Calculated properties

With PBEsol, we obtain for Ga6P3As2Sb (Cm) (remark: doubtful: the gap is so narrow that the bands may be inverted) a harmonic average of the effective mass of holes over crystal directions of 0.112 mₑ.
With PBEsol, we obtain for silicon dioxide (P2$_{1}$3, No. 198) (ε_[110] = +2.4%, uniaxial) (remark: doubtful) a harmonic average of the effective mass of holes over crystal directions of 1.991 mₑ.